Hf3TiSi2C6 (P31m) | PET-OMAD-S (machine-learned potential) (remark: doubtful: the cell and its end members may not have kept one structure) | alloy formation enthalpy from the P3m1 parent compounds HfSiC2 and HfTiC2 59.24 meV atom⁻¹